Simulation summary

At the DFT-r2SCAN level, an O atom (bonded to 1 In and 3 Zn; to 3 Zn without the defect; 3.25 Å from the defect) at interstitial H (charge -1; as a hydroxyl; nearest metals Zn at 2.5 Å, Ga at 2.5 Å, In at 2.6 Å, In at 2.7 Å and Zn at 3.0 Å) in amorphous InGaZnO4 with a low mass density of 5.24 g cm⁻³ (remark: not checked against measurements; a learned potential made the glass; metals trap two of the electrons, and in HSE06 such forms are almost never as stable as charge +1; includes a lasting rearrangement of the glass; without the cell's charged background, about 0.2 eV higher per unit of positive charge; with the core hole its sign may differ) shows an initial-state chemical shift of the O 1s binding energy from its mean in the defect-free film of -0.24 eV and an initial-state contribution to the O 1s binding energy shift, referenced to the same atom with no defect present of 0.18 eV.